First-principles data

formula & symmetry & system & method & result \\
\hline
AgCuIn₄ & #123 & - & DFT-r2SCAN & a-axis length 4.511 Å; cell parameter along the c axis 6.598 Å; mass density 7.802 g/cm3; mean distance to the closest neighbouring atom 2.753 Å; average distance between Ag and its 8 nearest neighbours 2.859 Å \\
ZrTaCo4 & F-43m & - & DFT-r2SCAN & a-axis length 6.845 Å \\
La₁₄YAl & #123 & - & DFT-r2SCAN & a-axis length 7.356 Å; cell parameter along the c axis 10.34 Å \\
strontium metasilicate & #221 & Te substitutional on Si, site fraction 1/8 & DFT-r2SCAN & a-axis length 3.742 Å; average distance from the impurity site to the 6 nearest atoms 2.063 Å; change in average atomic volume 7.035 % \\
Au4In7Bi & P-43m & - & DFT-r2SCAN & a-axis length 6.647 Å \\
Cd₂SSe & #2 & As substitutional on Se (site 2 of 2), site fraction 1/9 & DFT-PBEsol & a-axis length 3.866 Å; lattice constant b 7.849 Å; cell parameter along the c axis 8.716 Å; average distance from the impurity site to the 6 nearest atoms 2.767 Å; change in average atomic volume -0.077 % \\
3R-LaCuO₂ & - & Nb substitutional on La, site fraction 1/8 & DFT-r2SCAN & a-axis length 3.796 Å; cell parameter along the c axis 16.68 Å; average distance from the impurity site to the 6 nearest atoms 2.123 Å; change in average atomic volume -4.108 % \\
Sn2BiSb3Te8 & R3m & Si substituting for Sb (site 1 of 3), 8.33% Si & r2SCAN+rVV10 & a-axis length 4.330 Å; cell parameter along the c axis 84.07 Å; average distance from the impurity site to the 6 nearest atoms 2.971 Å; change in average atomic volume -1.296 % \\
Cs4BeP2 & R-3m & - & DFT-r2SCAN & a-axis length 6.108 Å; cell parameter along the c axis 26.56 Å \\
hafnium tungstate & #12 & - & rev-vdW-DF2 & a-axis length 10.24 Å; lattice constant b 5.908 Å; cell parameter along the c axis 5.894 Å; mass density 6.281 g/cm3; mean distance to the closest neighbouring atom 1.810 Å; average distance between Hf and its 6 nearest neighbours 2.061 Å \\
Sr₃Mg₃In₈ & #71 & Y substitutional on Sr (17-fold site), 11.1% Y-doped & DFT-r2SCAN & a-axis length 4.834 Å; lattice constant b 10.83 Å; cell parameter along the c axis 14.49 Å; average distance from the impurity site to the 17 nearest atoms 3.648 Å; change in average atomic volume -1.146 % \\
Cu₂SiTe₃ & #9 & - & DFT-r2SCAN & a-axis length 7.227 Å; lattice constant b 12.60 Å; cell parameter along the c axis 7.245 Å \\